According to HSE06 ΔSCF on r2SCAN+rVV10 geometries, a surface Al atom (bonded to 5 O, and to S of the adsorbate; 2.0 Å below the adsorbate-free surface's top heavy atom) beside intact adsorbed HexSH on amorphous Al2O3 surface at a coverage of 7.2 OH per nm² (θ = 0.45 nm⁻²) (remark: its lab check passed, but had no case like this; one small patch, and a learned potential made the glass; the surface is metastable, as it has a lower form; its calibration, in a metal, may not carry over) has an Al 2p3/2 binding energy (referenced to the vacuum level of the adsorbate-free surface, calibrated to one measured line) of 79.72 eV.

At the RPBE ΔSCF on r2SCAN+rVV10 geometries level, a surface Al atom (bonded to H and 9 Al; level with the adsorbate-free surface's top heavy atom) beside the adsorbed product of the step B2H6 → H* + B2H5* (B2H6 dissociates at its B-H bond) on clean Al(111) surface (θ = 0.91 nm⁻²) (remark: its lab check passed, but had no case like this; the product may have lower forms) shows a binding energy of the Al 2p3/2 photoemission line (zero at the Fermi level, calibrated using one measured line) of 72.78 eV and a ΔBE(Al 2p3/2) vs. the substrate peak of 0.13 eV.